First-principles data

Q: What does scalar-relativistic LDA give for an isolated pair of neutral V and As atoms (lowest electronic state found, relative to the separate atoms) (remark: not checked against measurements)?
A: The interaction energy at a separation of 0.25 Å is 8127.1 eV, the interaction energy at a separation of 0.3 Å is 5280.8 eV, the interaction energy at a separation of 0.35 Å is 3635.3 eV, the interaction energy at a separation of 0.4 Å is 2549.3 eV, the interaction energy at a separation of 0.45 Å is 1767.9 eV and the interaction energy at a separation of 0.5 Å is 1257.7 eV.

Task: estimate the scalar-relativistic LDA result for an isolated neutral H–P atom pair (lowest state found, referenced to the free atoms) (remark: not checked against measurements).
Answer: interaction energy at a separation of 1.2 Å -2.808 eV

Task: estimate the scalar-relativistic r2SCAN result for an isolated pair of neutral Ne and Si atoms (lowest electronic state found, relative to the separate atoms) (remark: not checked against measurements).
Answer: interaction energy at a separation of 0.8 Å 86.10 eV, interaction energy at a separation of 0.9 Å 50.40 eV, interaction energy at a separation of 1 Å 30.11 eV, interaction energy at a separation of 1.1 Å 18.43 eV, interaction energy at a separation of 1.2 Å 11.58 eV and interaction energy at a separation of 1.3 Å 7.470 eV

Task: estimate the scalar-relativistic Hartree-Fock result for an isolated neutral As–Mo atom pair (lowest state found, referenced to the free atoms) (remark: not checked against measurements).
Answer: interaction energy at a separation of 0.7 Å 649.7 eV, interaction energy at a separation of 0.8 Å 398.2 eV, interaction energy at a separation of 0.9 Å 255.3 eV, interaction energy at a separation of 1 Å 167.0 eV, interaction energy at a separation of 1.1 Å 110.5 eV and interaction energy at a separation of 1.2 Å 73.62 eV